Computed values

Compound  Space group  Functional  Remark  Result
AgNb$_2$  I4/mcm  PBEsol  -  out-of-plane (c-axis) ρλ product 12.88 10⁻¹⁶ Ω m²; Voigt-Reuss-Hill Poisson ratio ν$_{VRH}$ 0.379; v$_L$ (polycrystal) 5.064 km/s; shear sound speed (polycrystalline) 2.234 km/s; θ$_D$ from the mean sound velocity 287.7 K
Ag6N2O6SeS  R3  AM05  -  mixing energy relative to Ag$_3$NO$_3$Se and Ag$_3$NO$_3$S in the R3c structure 1.861 meV per atom
ordered Sn$_{0.5}$Si$_{0.125}$Ge$_{0.375}$  R3m  r²SCAN+SOC  -  volume per atom 28.5 Å³ per atom
AgH$_4$MoNO$_4$  I-4  r²SCAN+D3(BJ)  without LO-TO splitting  highest optical phonon frequency at Γ 3313 cm^-1